1. CoIrGeSi, (100)-oriented slab, about 14 Å thick (on the ordered crystal's own axes): RPBE E_vac − E_F 4.45 eV
2. Be3Ni (I4/mmm), (100) surface, 4.7 Å film: DFT-PBE E_vac − E_F 4.63 eV
3. SnVSSe3 (Cm, #8), freestanding sheet, 2 layers: PBE+D3(BJ) (remark: doubtful) E_vac − E_F 5.56 eV
4. ZrTi4N5 (Immm), (001) surface, 15.1 Å film: DFT-PBEsol E_vac − E_F 3.06 eV
5. NiMg2 (I4/mcm, #140), (1 0 1) face, 4.0 Å film: DFT (LDA) E_vac − E_F 3.73 eV
6. BeGeAs2 (R3m, #160), (11-20) face, 5.8 Å film: DFT-PBEsol E_vac − E_F 5.28 eV
7. CoPdSi2 (P21), (100) surface, 9.3 Å film: DFT-PBE E_vac − E_F 4.60 eV
8. rhodium aluminide (RhAl), (110)-oriented slab, about 8 Å thick, with Zr for the outermost Al: DFT (LDA) E_vac − E_F 3.83 eV
9. CrCTe (Pmn21, #31), (1 0 0) face, 6.8 Å film: AM05 E_vac − E_F 4.24 eV
10. ZnO, (100) film, about 11 Å thick, with Cu for the outermost Zn: HSEsol (remark: doubtful: this k-mesh is coarse for a metal) E_vac − E_F 6.30 eV
11. MoWTa2 (Immm, #71), (0 1 0) face, 6.9 Å film: DFT-PBEsol E_vac − E_F 4.87 eV
12. SnCSi6 (R3m, #160), (11-20) face, 7.5 Å film: DFT (LDA) E_vac − E_F 4.59 eV
13. TiWZr2Se8 (P2/m, #10), freestanding sheet, 2 layers: rev-vdW-DF2 E_vac − E_F 5.33 eV
14. Al5Ni2 (R-3m, #166), (11-20) face, 4.3 Å film: DFT-r2SCAN E_vac − E_F 4.48 eV
15. rock-salt vanadium carbide, (0 0 1) face, 8.3 Å film: DFT-PBEsol E_vac − E_F 4.29 eV; vs lab value: VC (Fm-3m): work function 3.85 eV (298 K)
16. PtNiCu2 (Pmm2), (110) surface, 6.3 Å film: DFT-PBEsol E_vac − E_F 5.32 eV
17. GeSb2Se2Te2 (R-3m, #166), (10-11) face, 7.1 Å film: DFT (LDA) E_vac − E_F 4.82 eV
18. In2RuLi (Fm-3m, #225), (1 1 0) face, 11.4 Å film: DFT-PBE E_vac − E_F 4.16 eV
19. NiCoAs2 (Pnnm, #58), (0 1 0) face, 12.5 Å film: DFT-PBEsol E_vac − E_F 4.80 eV
20. WHfO4 (Cmmm, #65), (1 0 0) face, 13.5 Å film: DFT-r2SCAN E_vac − E_F 4.65 eV
21. NiSb2, (100) film, about 10 Å thick: DFT-PBE E_vac − E_F 4.40 eV
22. RuCo (P4/mmm, #123), (1 1 0) face, 7.2 Å film: DFT-PBE E_vac − E_F 4.64 eV
23. PtIrO4 (Cmmm, #65), (0 1 0) face, 12.9 Å film: PBE+rVV10L E_vac − E_F 6.37 eV
24. SnBi, (001) film, about 10 Å thick: PBE+D3(BJ) E_vac − E_F 3.98 eV
25. wilkmanite (Ni3Se4) (C2/m), (110) surface, 10.4 Å film: DFT-PBEsol E_vac − E_F 4.96 eV
26. nickel bromide (NiBr2), tellurium on the bromine site (TeBr) in a sheet, 1 in 24: DFT (LDA) (remark: doubtful) E_vac − E_F 5.61 eV
27. NbSSe, freestanding sheet: DFT-PBEsol (remark: doubtful) E_vac − E_F 5.88 eV
28. In4Ni (Ccce, #68), (1 1 0) face, 5.4 Å film: DFT-PBEsol E_vac − E_F 4.19 eV
29. CoP, (100) film, about 8 Å thick, with B for the outermost P: DFT-PBEsol E_vac − E_F 5.20 eV
30. vanadium (V), (110)-oriented slab, about 11 Å thick, with W for the outermost V: DFT-PBEsol E_vac − E_F 5.23 eV
31. θ-tantalum nitride, (11-20) face, 7.3 Å film: PW91 E_vac − E_F 4.04 eV; vs lab value: TaN (phase not stated): work function 4.3 eV (film, approximate, gate metal)
32. Sn8AuPd (C222, #21), (0 1 0) face, 17.4 Å film: DFT-PBEsol E_vac − E_F 4.06 eV